DFT results

At the r²SCAN level, gold-197 Mössbauer spectra of MgAuIn intermetallic (F-43m) shows a QS(Au) of 0.00 mm/s.
According to r²SCAN, SrZnIn intermetallic (P-6m2) has an ε1 at 633 nm of -9.9 and an imaginary part of the dielectric constant at a wavelength of 633 nm of 14.
At the r²SCAN level, delta-TiH2 shows a plasma energy ħω_p of 3.08 eV, a root-mean-square Fermi velocity of 2.31 ×10⁵ m/s, a ρλ of 13.0 ×10⁻¹⁶ Ω m² and a degree of spin polarization of the current of 3 %.
At the r²SCAN+U shifted to the HSE06 gap level, Gd3YFe4O12 (Pm) shows a n∞ of 2.21, an ε∞ of 4.89, a 589 nm refractive index of 2.30, a Δn (long-wavelength limit) of 0.041, a birefringence at a wavelength of 589 nm of 0.048 and an Abbe number Vd of 19.